Computed values

We ran r2SCAN molecular dynamics on one impact of a neutral 25 eV Ar atom on β-phase Si₃N₄(0001) bearing NH₂ and NH at 6.0 and 6.0 per nm², after addition of HCl at 2.7 per nm² (normal incidence, aimed 0.1 Å from the highest Si atom, on a line passing 1.66 Å from H 4.3 Å above the top and 1.73 Å from N 3.3 Å above the top, slab at 0 K, depth measured below the host's highest atom, negative above it) (remark: the total energy wasn't well conserved; one trajectory, not a mean) and found that its kinetic energy of the slab (at 335.2 fs) is 6.08 eV and its kinetic energy of the slab (at 376 fs) is 6.24 eV.

When one impact of a neutral 25 eV Xe atom on bare (100) face of Si with tilted dimers in p(2×2) periodicity (normal incidence, aimed 0.1 Å from the topmost Si atom, impact parameters 0.10 Å to top-layer Si and 1.82 Å to Si lying 1.4 Å below the top, slab temperature 0 K, depth measured from the topmost host atom (negative above it)) is calculated with r2SCAN molecular dynamics (remark: one trajectory, not a mean), the kinetic energy of the slab (at 1.3 fs) is 0.00 eV, the kinetic energy of the slab (at 11.6 fs) is 0.00 eV, the kinetic energy of the slab (at 22.4 fs) is 0.02 eV, the kinetic energy of the slab (at 33.4 fs) is 0.35 eV, the kinetic energy of the slab (at 45.1 fs) is 3.29 eV and the kinetic energy of the slab (at 47.6 fs) is 4.71 eV.

When one impact of a neutral 25 eV Ar atom on single-layer WSe₂ nanosheet (incident perpendicular to a 0 K slab, targeted 0.1 Å from the middle of the widest opening between the top atoms, undeflected path passing 1.81 Å from one top Se atom and 1.94 Å from another, depths positive below and negative above the uppermost host atom) is calculated with r2SCAN molecular dynamics (remark: one trajectory, not a mean), the kinetic energy of the slab (at 38.2 fs) is 4.91 eV, the kinetic energy of the slab (at 81.4 fs) is 8.84 eV, the kinetic energy of the slab (at 114.5 fs) is 3.79 eV, the kinetic energy of the slab (at 135.7 fs) is 3.37 eV, the kinetic energy of the slab (at 165.3 fs) is 8.29 eV and the kinetic energy of the slab (at 178.7 fs) is 10.00 eV.

We ran r2SCAN molecular dynamics on one impact of a neutral 25 eV Xe atom on amorphous SiO₂ with Si-CH₃ at a density of 4.1 nm⁻² (normal incidence, aimed 0.1 Å from the highest Si atom, on a line passing 1.28 Å from H 1.7 Å above the top and 1.40 Å from C 0.8 Å above the top, slab at 0 K, depth measured below the host's highest atom, negative above it) (remark: the total energy wasn't well conserved; one trajectory, not a mean; a learned potential made the glass) and found that its kinetic energy of the slab (at 64.3 fs) is 5.13 eV, its kinetic energy of the slab (at 74.8 fs) is 9.17 eV, its kinetic energy of the slab (at 155.8 fs) is 9.39 eV, its kinetic energy of the slab (at 236.5 fs) is 7.86 eV, its kinetic energy of the slab (at 357.6 fs) is 9.07 eV and its kinetic energy of the slab (at 438.6 fs) is 7.25 eV.

We ran r2SCAN molecular dynamics on one impact of a neutral 5 eV H atom on clean Ru(0001) surface (perpendicular impact on a slab at 0 K, lateral offsets of 0.77 Å from an uppermost Ru and 1.30 Å from Ru lying 2.0 Å below the top, depth positive below the highest host atom) (remark: one trajectory, not a mean; leaves out the loss to the electrons, which may be larger) and found that its kinetic energy of the slab (at 11.6 fs) is 0.12 eV, its kinetic energy of the slab (at 15 fs) is 0.12 eV, its kinetic energy of the slab (at 18.4 fs) is 0.12 eV, its kinetic energy of the slab (at 24.1 fs) is 0.10 eV, its kinetic energy of the slab (at 28.1 fs) is 0.09 eV and its kinetic energy of the slab (at 69.4 fs) is 0.03 eV.